Calculated properties

At the r2SCAN with half a core hole level, an O atom (neighbours Zn at 1.91 Å (which has 3 O), In at 2.10 Å (5 O), In at 2.10 Å (4 O); 2.87 Å from the defect) at an O vacancy (charge 0; the missing O was bonded to 2 In, 1 Ga and 1 Zn; nearest metals Zn at 1.8 Å, Ga at 1.9 Å, In at 2.6 Å, In at 2.6 Å and Ga at 3.3 Å) in low-density amorphous InGaZnO4 (4.75 g/cm³) (convolved with a 1 eV broadening function, energies calibrated on the observed peak of ZnO) (remark: such values missed their lab check; a learned potential made the glass) shows an onset of the O K-edge absorption (where the cross-section reaches 0.25 Mb) of 531.13 eV, a centroid of the O K-edge absorption (over 528 to 548 eV) of 538.43 eV, a peak energy of the O K-edge absorption (1st of 4 peaks) of 532.9 eV, a peak energy of the O K-edge absorption (2nd of 4 peaks) of 536.4 eV, a peak energy of the O K-edge absorption (3rd of 4 peaks) of 539.3 eV and a peak energy of the O K-edge absorption (4th of 4 peaks) of 544.5 eV.